| crystal | symmetry | system | functional | remark | surface energy [J/m2] |
|---|---|---|---|---|---|
| tetragonal Hf₂TaNi intermetallic | P4/mmm, #123 | (110) surface, 6.6 Å film | DFT-HSE06 | doubtful: it includes the strain energy of another functional's geometry | 1.95 |
| tetragonal ScZrS (scandium zirconium sulfide) | P4/nmm, #129 | (100) surface, 3.6 Å film | SG4 | doubtful: it includes the strain energy of another functional's geometry | 1.52 |
| Au5Cu | P-62m | (10-10) surface, 4.2 Å film | DFT-r2SCAN | - | 1.16 |
| tetragonal Au₂Zn₂In intermetallic | I4/mmm, #139 | (100) surface, 9.2 Å film | DFT-HSE06 | doubtful: it includes the strain energy of another functional's geometry | 0.79 |
| Ti4CuZn | P4/mmm | (110) surface, 6.2 Å film | optPBE-vdW | doubtful: it includes the strain energy of another functional's geometry | 2.02 |
| tetragonal LaAuO (lanthanum gold oxide) | P4/nmm, #129 | (101) surface, 7.0 Å film | AM05 | doubtful: it includes the strain energy of another functional's geometry | 0.69 |
| PdAgF4 | P21/c | (001) surface, 8.4 Å film | SevenNet-l3i5 (machine-learned potential) | - | 0.18 |
| (001)-oriented orthorhombic Hf₄TiC₂N₃ surface | Immm, #71 | 7.9 Å film | SevenNet-l3i5 (machine-learned potential) | - | 3.21 |